First-principles data

Within r²SCAN+rVV10, a film of Ag (111) on La2SiO5 (100) is found to have a spacing of 2.59 Å.
Mo (110) [Im-3m]/MnAl (201) [P4/mmm] was studied in r²SCAN+rVV10, where its work of separation equals 4.27 J/m², its shortest distance across equals 2.43 Å and its contact potential equals 0.40 eV.
the Al2O3/crystalline AlMo interface, interfacial oxygen 4.5 nm⁻² was studied in r²SCAN with HSE06 band edges (remark: a learned potential made the glass; doubtful), where its hole barrier equals 4.608 eV.
AlN (11-20) [P6_3mc] contacted by YMg (110) [Pm-3m] was studied in r²SCAN+rVV10 with HSE06 band edges (remark: this method failed a lab check: a barrier's change between two metals on one substrate), where its electron barrier equals 2.34 eV and its hole barrier equals 3.30 eV.
a CuBr (110) [F-43m]/Ge (110) [Fd-3m] stack was studied in r²SCAN+rVV10 with HSE06 band edges (remark: not checked against measurements), where its valence offset (film less substrate) equals -1.18 eV and its conduction offset (film less substrate) equals 0.34 eV. Measurements on the interface of Ge with CuBr find a valence band offset of 0.7 eV (in size, photoemission) and a conduction band offset of 1.6 eV (CuBr's edge is the higher, photoemission).
LaS (100) [Fm-3m]/BaMg2P2 (10-11) [P-3m1] was studied in r²SCAN+rVV10 (remark: this method failed a lab check: work of separation), where its work of separation equals 1.07 J/m².
Within r²SCAN+rVV10, a film of Zn (0001) on RuB2 (210) is found to have a work of separation of 2.35 J/m², a contact angle of 0 degrees and a spacing of 1.22 Å.
Within r²SCAN with HSE06 band edges, a film of YNi on GaAs (001) (remark: this method failed its lab check) is found to have an electron barrier of 0.42 eV and a hole barrier of 0.81 eV.